First-principles data

crystal & symmetry & method & states at the Fermi level [per eV per atom] \\
\hline
Y₆SbAs₂P₃ & C2/m & r2SCAN & 0.093 \\